Simulation summary

* monoclinic La1 O8 Sc1 Ta2 (space group C2): DFT-PBEsol calculated E_g 3.7 eV
* cubic Bi1 Li1 Ru1 Ti1 (space group F4̄3m), on the lattice of LiTiRuSb: DFT (LDA) calculated E_g 0.8 eV
* rhombohedral As4 Ga3 In4 P3 (space group R3m), +3% uniaxial strain along [0001], other dimensions held: DFT-HSE06 calculated E_g 0.4 eV
* orthorhombic Pt1 Ru1 W2 (space group Amm2): DFT-HSE06 calculated E_g 0.0 eV